DFT results

7.9 O atoms per nm² between two CsCl-type RuAl(110) crystals, layers listed bottom to top, close-packed directions aligned / DFT (PBEsol) (remark: the same calculation in r2SCAN missed its lab check; an idealized interface; the parted faces rebuild) / work of separation W_sep at the weakest plane: 3.44 J/m2